{"compound": "tetragonal Ir1 La2 Pd3 Si4", "space_group": "No. 99", "method": "AM05", "theoretical band gap [eV]": 0.00}
{"compound": "hexagonal La2O3", "space_group": "P-3m1", "system": "+3% uniaxial strain along [11-20], other dimensions held", "method": "GW (G₀W₀@PBE)", "theoretical band gap [eV]": 5.01, "measured": "unstrained La2O3 (P-3m1): band gap 5.5 eV"}
{"compound": "trigonal C1 Nb1 Ta1", "space_group": "No. 156", "system": "uniaxial [11̄00] strain of +1.2%", "method": "DFT-PBE", "lattice constant a [Å]": 3.154, "lattice constant c [Å]": 24.84, "density [g/cm³]": 11.19, "mean distance to the nearest neighbour [Å]": 2.194, "shortest distance from Nb to its first shell of neighbours [Å]": 2.193, "longest distance from Nb to its first shell of neighbours [Å]": 2.215}
{"compound": "orthorhombic Ge1 O6 Si2", "space_group": "No. 21", "system": "at the lattice parameters of SnSi₂O₆", "method": "DFT (LDA)", "remark": "doubtful", "hole mass (harmonic mean over directions) [m_e]": 3.089}